{"compound": "amorphous phase of In-Ga-Zn-O with 4:1:1 cation stoichiometry", "system": "In atom (bonded to 5 O; to 6 O without the defect; 2.49 Å from the defect) at an O vacancy (charge +2; the missing O was bonded to 4 In; nearest metals In at 2.2 Å, In at 2.5 Å, In at 2.5 Å, In at 2.6 Å and In at 3.1 Å)", "method": "DFT-r2SCAN", "remark": "not checked against measurements; a learned potential made the glass; without the cell's charged background, about 0.2 eV higher per unit of positive charge; with the core hole its sign may differ", "initial-state contribution to the In 1s binding energy shift from the average over In atoms in the defect-free film [eV]": 0.74, "initial-state In 1s core-level binding energy shift relative to the same atom in the defect-free structure [eV]": 0.51}
{"compound": "W self-diffusion along the Σ11 (332)[1-10] symmetric tilt grain boundary in bcc W", "method": "DFT-r2SCAN", "remark": "this method missed its lab check", "v_W migration energy, [1-10] direction [eV]": 1.48, "v_W migration energy, [11-3] direction [eV]": 1.39, "Em of the W self-interstitial along [1-10] [eV]": 1.02, "Em of the W self-interstitial along [11-3] [eV]": 0.69}
{"compound": "O-covered Ir(111) (0.25 ML, fcc sites, 2×2)", "system": "N atom (in C4H11NSi; bonded to 2 C and Si, and to Ir of the surface) of reacted SiH3(NEt2) (split into C4H11NSi (on Ir and O), OH (with O from the slab, with no bond to the surface) and H (on Ir)), θ = 0.98 nm⁻²", "method": "r2SCAN ΔSCF on r2SCAN+rVV10 geometries", "remark": "not checked against measurements; other products may be lower", "core-level N 1s binding-energy shift (relative to N bonded to 2 C and Si in gaseous SiH3(NEt2), after adding the adsorbate-free surface's work function) [eV]": 0.13, "initial-state part of the N 1s shift (relative to N bonded to 2 C and Si in gaseous SiH3(NEt2), after adding the adsorbate-free surface's work function) [eV]": 2.99, "final-state (screening) part of the N 1s shift (relative to N bonded to 2 C and Si in gaseous SiH3(NEt2), after adding the adsorbate-free surface's work function) [eV]": -2.86}
{"compound": "a free-standing (001) film of 6 cation layers cut from monoclinic (P21/c) HfO2", "system": "2×1 cell, bare, doped with 1 Be for Hf and 1 O vacancy per 53 Å² cell, dopants in the outermost cation layer", "method": "r2SCAN on r2SCAN+rVV10 geometries", "remark": "the same calculation in r2SCAN+rVV10 missed its lab check; the doped film is only metastable with the dopants in the middle", "segregation energy of Be from the film's middle, negative if favorable [eV per Be]": -2.329}
{"compound": "W occupying Sc sites at the coincidence-lattice interface of Al3Sc(111) against N-terminated TiN(111)", "system": "one solute atom per 0.87 nm², with TiN strained -3.4% and -3.4% to fit a 1:4 surface-cell match at 0° rotation", "method": "RPBE", "remark": "the same calculation in r2SCAN missed its lab check; an idealized interface, with no sites tried inside the TiN; the conductor would break within itself first", "Rice-Wang embrittlement energy per solute atom, signed negative for embrittlers and positive for cohesion enhancers, solute ending up on the Al3Sc fracture surface [eV]": -0.68}
{"compound": "SiO2 layer on the (110) surface of silicon", "system": "added O atom (bonded to 1 H at 0.97 Å and 1 Si at 1.60 Å with an angle of 120°; 4.8 Å into the amorphous SiO2 from the interface) at a Si dangling bond (backed by three O) with added OH (charge 0; 4.5 Å into the amorphous SiO2 from the interface) in a stack", "method": "HSE06 ΔSCF", "remark": "atoms' shifts narrowly missed their lab check; one small model of the interface", "O 1s chemical shift from the average binding energy in the bulk-like region of the amorphous SiO2 in the absence of the defect [eV]": -0.38}
{"compound": "clean β-Si3N4(0001) surface", "system": "surface N atom (bonded to Si, and to S of the adsorbate; 1.1 Å above the adsorbate-free surface's top heavy atom; one of 2 alike) beside reacted SF6 (split into F2S (on N) and 4 × F (on Si)), θ = 0.67 nm⁻²", "method": "r2SCAN+rVV10", "remark": "the surface is metastable, as it has a lower form; other products may be lower", "d(N–Si) [angstrom]": 1.71, "N(surface)-S(adsorbate) bond distance [angstrom]": 1.47}
{"compound": "diamond (carbon)", "system": "complex formed by a carbon self-interstitial and germanium on a lattice site, charge +1, spin 1/2, about C1 symmetry, nucleus: C with 4 C at 1.47 to 1.58 Å, 2.24 Å from the atom with the most spin, mean of 2 alike", "method": "DD-PBE0 on HSE06 geometries", "carbon-13 contact hyperfine coupling [MHz]": 24.2, "¹³C anisotropic hyperfine parameter b (A∥ = a + 2b) [MHz]": 3.17, "integrated spin magnetization in the atom's Voronoi volume [electrons]": 0.022}
{"compound": "In-Ga-O in the amorphous phase (In:Ga at. ratio 1:1)", "system": "O atom (neighbours Ga at 1.84 Å (which has 4 O), Ga at 2.08 Å (5 O), Ga at 2.18 Å (5 O), In at 2.23 Å (6 O)), sample 8, generated by quenching, no defect introduced, smeared by 1 eV, energy axis anchored to the peak position measured for ZnO", "method": "r2SCAN with a full core hole", "remark": "such values missed their lab check; a learned potential made the glass", "photon energy at which the O K-edge absorption cross section first reaches 0.25 Mb [eV]": 532.13, "O K-edge XAS centroid (528–548 eV) [eV]": 538.68, "E_peak (O K-edge XAS, peak 1 of 2) [eV]": 534.6, "absorption peak position E_peak at the O K edge (peak 2 of 2) [eV]": 540.1}
{"compound": "CF2 on clean monoclinic ZrO2(001)", "system": "coverage 0.93 × 10¹⁴ cm⁻², molecular state", "method": "HSE06-D3//r2SCAN+rVV10", "remark": "not checked against measurements; the surface is metastable, as it has a lower form; at best metastable, as a reacted form is lower in r2SCAN+rVV10; a bond of the surface opens", "binding energy to the surface (negative if bound) [eV]": -1.08}
{"compound": "In-Zn-O in the amorphous phase (In:Zn at. ratio 1:2)", "system": "O atom (bonded to 4 Zn; 3.44 Å from the defect) at an O vacancy (charge +2; the missing O was bonded to 1 In and 3 Zn; nearest metals Zn at 2.1 Å, Zn at 2.3 Å, In at 2.6 Å, Zn at 2.9 Å and Zn at 2.9 Å)", "method": "HSE06 on r2SCAN geometries", "remark": "such values missed their lab check; a learned potential made the glass", "C_Q (e²qQ/h) of ¹⁷O [MHz]": -2.01}
{"compound": "Ga-Zn-O in the amorphous phase (Ga:Zn at. ratio 5:1)", "system": "O atom (bonded to 3 Ga; 2.63 Å from the defect) at an O vacancy holding one H (charge +1; as H on metal; the missing O was bonded to 3 Ga; nearest metals Ga at 1.8 Å, Ga at 2.1 Å, Ga at 2.9 Å, Ga at 3.1 Å and Ga at 3.7 Å)", "method": "DFT-r2SCAN", "remark": "such values missed their lab check; a learned potential made the glass; includes a lasting rearrangement of the glass", "C_Q (e²qQ/h) of ¹⁷O [MHz]": 5.65, "EFG asymmetry parameter η": 0.41}
{"compound": "hexagonal gallium nitride", "system": "complex formed by gallium-site indium and gallium-site calcium, charge 0, spin 1/2, about C1 symmetry, nucleus: N with 3 Ga at 1.95 to 1.98 Å and 1 Ca at 2.26 Å, with the most spin", "method": "DFT-HSE06", "site-projected net spin of p character (PAW sphere) [electrons]": 0.506}
{"compound": "clean RuO2(110) surface with an adsorbed Al_6 cluster", "method": "DFT-PBEsol", "remark": "the slab's magnetism may be an artefact; the same calculation in r2SCAN+rVV10 missed its lab check; reactions weren't searched for, so a lower one may exist", "ΔE (surface-bond-breaking vs lowest-energy intact configuration) [eV]": -6.53}
{"compound": "aqueous-phase HOCl oxidation of the Si(SiH3)(OH)2-SiH3 cluster model of Si at its Si-Si bond", "system": "oxidation by a one-step mechanism, 1 mol dm⁻³ etchant, 3 explicit water molecules added", "method": "LC-ωPBE-D3(BJ)/SMD//B3LYP-D4", "remark": "this method missed its lab check", "Gibbs free energy of the reactant complex relative to the separated reactants at 25 °C [kJ mol⁻¹]": 21.7, "Gibbs energy of the transition state relative to the separated reactants (2 Si-O bonds form, Si-Si breaks, O-Cl breaks and 2 H transfers, 25 °C) [kJ/mol]": 76.4, "product-complex free energy at 25 °C, referenced to the free reactants [kJ mol⁻¹]": -455.7}
{"compound": "hafnon (hafnium silicate)", "system": "complex formed by oxygen-site nitrogen and silicon-site boron, charge -1, spin 1/2, about Cs symmetry, nucleus: Si with 4 O at 1.62 to 1.63 Å, 4.12 Å from the atom with the most spin", "method": "PBEsol on HSE06 geometries", "remark": "the isotropic part lacks core polarization", "²⁹Si isotropic hyperfine coupling constant [MHz]": 1.09, "anisotropic HF interaction constant b for ²⁹Si (defined by A∥ = a + 2b) [MHz]": -0.19}
{"compound": "GaMe3 adsorbed on GaAs(100)-(2×2), ending in As dimers with one H each", "system": "coverage 0.78 per nm², intact", "method": "r2SCAN+rVV10", "length of the shortest adsorbate-to-surface Ga-As bond [angstrom]": 2.71, "maximum adsorption-induced Ga–C bond length change [angstrom]": 0.029}
{"compound": "amorphous phase of In-Ga-Zn-O with 2:3:1 cation stoichiometry", "system": "random O atom, pristine structure", "method": "r2SCAN with half a core hole", "remark": "such values missed their lab check; a learned potential made the glass", "O K-edge XAS onset energy averaged over the 3 sites coordinated by 1 In, 1 Ga and 1 Zn (at a cross section of 0.25 Mb, broadened by 1 eV, aligned to the experimental ZnO peak) [eV]": 532.13, "centre of gravity of the oxygen K-edge absorption spectrum over 528–548 eV, with 1 eV broadening and calibration to the measured peak of ZnO, averaged across 64 sites [eV]": 538.90, "O K-edge absorption centroid (528–548 eV, 1 eV broadening, calibrated to the measured ZnO peak, minimum over 64 sites) [eV]": 538.40, "centroid energy Ec of the O K-edge X-ray absorption spectrum (integration window 528–548 eV, 1 eV broadening, measured ZnO peak as energy calibrant, largest value for 64 sites) [eV]": 539.53, "dispersion (1 s.d.) of oxygen K-edge X-ray absorption centroids across 64 sites [eV]": 0.27, "O K-edge XAS centroid (528–548 eV, 1 eV broadening, calibrated to the measured ZnO peak), averaged over the 7 sites bonded to 2 Ga and 1 Zn [eV]": 539.12}
{"compound": "an intermediate of the gas-phase oxidative addition RhCl3 + GeH4 → RhH(GeH3)Cl3", "system": "singlet, with both the old and the new bonds", "method": "PBE0-D3(BJ)//ωB97X-D3(BJ)", "remark": "not checked against measurements; a ground state's spin is unsure", "H_rel (298 K, separated reactants as zero) [kJ mol⁻¹]": -56.8}
{"compound": "Ru/o-Hf0.5Zr0.5O2/Ru stack in short circuit ((111)-oriented Pca2_1 film, (0001)-oriented metal)", "system": "6 cation planes thick, ordered alloy, hcp Ru strained to fit the film, abrupt single-domain model, polarization counted from cubic fluorite, with Sn in place of all the outermost cations at its top interface, polarized toward the top interface", "method": "PBEsol on r2SCAN+rVV10 geometries", "remark": "the same calculation in HSE06 missed its lab check", "φBn at the interface where P points from the electrode into the film [eV]": 1.58, "electron SBH at the interface on the head side of the polarization vector [eV]": 1.90, "Φp (P pointing away from the interface) [eV]": 2.47, "hole Schottky barrier height with polarization pointing toward the interface [eV]": 2.15}
{"compound": "dissociation step O2(a) → 2 O(a) over Rh(211) with an acac surface density of 1.7 nm⁻²", "system": "1.78 nm² cell, acac: acetylacetonate", "method": "RPBE//rev-vdW-DF2", "remark": "an adsorbed state may be short-lived", "forward activation barrier from the adsorbed reactant [eV]": 0.17}
{"compound": "the reaction Mo(C6H6)2(g) + 2 SiHCl3(g) + 2 H2(g) → MoSi2(s) + 2 C6H6(g) + 6 HCl(g)", "method": "r2SCAN+rVV10//rev-vdW-DF2", "remark": "this method missed its lab check, putting depositions too far uphill", "Gibbs free energy of reaction at 200 °C and 1 bar partial pressure of each gas [eV]": -0.27}
{"compound": "palladium silicide", "space_group": "P-62m", "system": "He trapped at a vacancy of Pd, minimum-energy site among the crystallographically distinct Pd positions", "method": "DFT-r2SCAN", "remark": "not checked against measurements", "log10 of the vacancy concentration per host atom required to trap 50% of the He at 100 °C": -19.3, "log10 of the vacancy concentration per host atom required to trap 50% of the He at 400 °C": -11.0, "log10 of the vacancy concentration per host atom required to trap 50% of the He at 800 °C": -7.1}
{"compound": "rutile tin dioxide", "space_group": "P4_2/mnm", "system": "complex formed by a hydrogen interstitial defect and tin-site zinc, charge 0, spin 1/2, about C1 symmetry, nucleus: O with 2 Sn at 2.15 to 2.16 Å and 1 Zn at 2.35 Å, with the most spin", "method": "DD-PBE0 on HSE06 geometries", "Fermi contact hyperfine coupling a_iso of ¹⁷O [MHz]": -50.4, "uniaxial hyperfine constant b of the oxygen-17 nucleus (A∥ = a + 2b) [MHz]": -134, "eQV_zz/h at the ¹⁷O nucleus [MHz]": -14.1, "integrated spin magnetization in the atom's Voronoi volume [electrons]": 0.924}
{"compound": "Zn monomer on Pd(100)", "method": "DFT-PBEsol", "remark": "the same calculation in r2SCAN+rVV10 missed its lab check on barriers", "lowest-barrier direction's hop activation energy [eV]": 0.780, "E_exch, barrier for swapping with a top-layer atom [eV]": 0.980}
{"compound": "amorphous phase of In-Ga-Zn-O with 1:3:6 cation stoichiometry", "system": "O atom (of a hydroxyl; neighbours Zn at 1.97 Å (which has 4 O), Zn at 2.07 Å (4 O), In at 2.34 Å (6 O); H at 0.993 Å; 0.99 Å from the defect) at interstitial H (charge +1; as a hydroxyl; nearest metals Zn at 2.3 Å, Zn at 2.4 Å, Zn at 2.5 Å, Zn at 2.6 Å and In at 2.8 Å)", "method": "r2SCAN with a full core hole", "remark": "such values missed their lab check; a learned potential made the glass; includes a lasting rearrangement of the glass", "E_onset(with defect) − E_onset(without defect) for the same atom's O K-edge absorption [eV]": 1.66, "O K-edge XAS spectral centroid relative to that of the same atom in the absence of the defect [eV]": 1.38}
{"compound": "thermal ALD of CoSi2 on Co/Si-terminated CoSi2(110) from Co2(CO)8, then SiHCl3, then H2", "system": "doses: 10 Pa for 2 s then 100 Pa for 10 s then 100 Pa for 10 s, with 5 s purges", "method": "a mean-field microkinetic model on RPBE//rev-vdW-DF2 (worse than guessing on published processes)", "remark": "this model missed its lab check; growth from the precursor alone may be false; the model has no sink for the precursor's carbon, so any that stays limits growth; no growth of CoSi2; that may be false, as this functional puts deposition too far uphill", "net areal density of Co atoms added per cycle at 100 °C [atoms/nm²]": 0.0094, "net areal density of Si atoms added per cycle at 100 °C [atoms/nm²]": 0.0094, "net areal density of Co atoms added per cycle at 200 °C [atoms/nm²]": 0.025, "net areal density of Si atoms added per cycle at 200 °C [atoms/nm²]": 0.00}
{"compound": "a shorted capacitor of wurtzite Al0.67Sc0.33N (0001) on Pt(111) and under Ti(0001)", "system": "8 cation planes thick, ordered alloy with zigzag chains of the rarer cation, fcc Pt and hcp Ti strained to fit the film, single domain, polarized toward the top interface", "method": "r2SCAN+rVV10", "remark": "the same calculation in HSE06 missed its lab check; an electrode reconstructed; an interface reacted", "φBn at the interface where P points from the electrode into the film [eV]": 1.50, "electron SBH at the interface on the head side of the polarization vector [eV]": 0.88, "Φp (P pointing away from the interface) [eV]": 1.47, "hole Schottky barrier height with polarization pointing toward the interface [eV]": 2.10}
{"compound": "c-indium oxide", "system": "nitrogen interstitial defect, total spin moment of 1 μB in the +4 charge state and 0 μB in the +3 charge state, with a metastable structure in the +3 charge state", "method": "HISS + one-dimensional multiphonon theory with HSE06 coupling", "remark": "the same atoms are lower as another defect; near or past the s-wave limit, so it only shows fast capture; such values missed their lab check badly, and real capture can be far faster", "direct non-radiative multiphonon capture cross-section for electrons at 300 K, defect initially in charge state +4 [cm²]": 1.5e-13}
{"compound": "α-cristobalite SiO2(101) surface with 4.9 single silanol groups per nm²", "system": "band of the Si-O stretch of OH bonded to Si (mixed with the bend of OH bonded to Si; motion of the slab's own bonds; 5 modes per cell) at the reacting site before the step Hf-O-H* + AlMe3 → Hf-O-AlMe2* + CH4 (earlier: HfCl4 binds at O-H and loses Cl as HCl, then H2O replaces the grafted group's Cl with OH, releasing HCl (three times)), in-plane cell area of 1.6 nm²", "method": "DFT-PBEsol", "remark": "not checked against measurements; rough, from few k-points", "infrared band strength per cell, summed over the two in-plane axes [km/mol]": 450}
{"compound": "cubic gallium phosphide", "system": "gallium-site antimony, charge 0, atom: P with 3 Ga at 2.32 to 2.36 Å and 1 Sb at 2.63 Å, 2.6 Å from the defect", "method": "r2SCAN ΔSCF", "remark": "such values missed their lab check, which had only other elements; one k-point can split like atoms by about 0.3 eV", "ΔEB(P 2p) relative to the perfect crystal [eV]": -0.51, "initial-state contribution to the P 2p core-level shift relative to the perfect crystal [eV]": -0.19, "screening contribution to the P 2p binding-energy shift with respect to the pristine crystal [eV]": -0.32}
{"compound": "Al vacancy near the interface of a SiO2 layer on the polar faces of Al0.25Ga0.75N", "system": "d = 5.8 Å from interface 1 on the Al0.25Ga0.75N side, metal-polar Al0.25Ga0.75N (0001) contacting SiO2, 4×N coordination", "method": "HISS", "remark": "one site in one model; a metastable level in HSE06; the defect moves or rebonds away from this site; not converged with the cell's size; an unsure charge correction; the same calculation in HSE06 missed its lab check", "E(+3/+2) − EV, with EV of Al0.25Ga0.75N [eV]": 1.66}